Computed values

Formula & Space group & Case & Method & Calculated VBM–CBM gap [eV] & experiment \\
\hline
GaSb-I & - & - & WC & 0.00 & band gap = 0.72 eV (sphalerite) \\
orthorhombic Al$_4$PSb$_2$As & Pmm2, no. 25 & under 8 GPa & DFT (LDA) & 0.49 & - \\